DFT results

r2SCAN+rVV10 gives MoO2Cl2 adsorbed on a full inhibitor layer of (dimethylamino)dimethyl(3,3,3-trifluoropropyl)silane (bound by SiMe2(C2H4CF3)(NMe2) + H* → SiC5H10F3* + C2H7N; 2.1 per nm²) on amorphous SiO2 with 4.1 OH per nm² (1.45 nm² cell) (remark: one patch of a glass that a learned potential made; the slab has a lower form) a closest approach of the molecule's Mo to any inhibitor F atom of 3.17 Å, a precursor Mo height above the top non-hydrogen atom of the undisturbed layer of -0.8 Å and a Bader net charge of the adsorbate of 0.02 e.